At the PBE level, Bi substituting for Nb (next to 3 C and 2 N) in Nb3VC2N2 [P-6m2] (16.7% Bi) shows a doped-site bond distance d_avg, averaged over the 5 nearest neighbours of 2.805 Å and a relative change in mean atomic volume of 15.22 %. At the r²SCAN level, C on the B site (CB) in yttrium hexaboride (YB6) [Pm-3m] (16.7% C doping) shows a doped-site bond distance d_avg, averaged over the 5 nearest neighbours of 1.640 Å and a relative change in mean atomic volume of -3.275 %. At the PBEsol level, Cl on the S site (ClS) (5-fold site) in lithium scandium tantalum sulfide (LiScTaS4) [P2/m] (12.5% Cl doping) shows a doped-site bond distance d_avg, averaged over the 5 nearest neighbours of 2.900 Å and a relative change in mean atomic volume of 9.434 %. At the PBEsol level, Zn substituting for In (5-fold site) in gamma-In2Se3 [P61] (1 in 12) (remark: doubtful: the cells may differ in a second way, such as a distortion that only some of them made, so their differences needn't come from the stated change) shows a doped-site bond distance d_avg, averaged over the 5 nearest neighbours of 2.666 Å.